Computed values

tetragonal barium titanate by TPSS (remark: doubtful: it includes the strain energy of another functional's geometry) -> relative energy vs. the Amm2 polymorph -0.44 meV/atom
Sr2ZrHfO6 in I4/m by vdW-DF-C09 (remark: doubtful: it includes the strain energy of another functional's geometry) -> relative energy vs. the Amm2 polymorph -39.02 meV/atom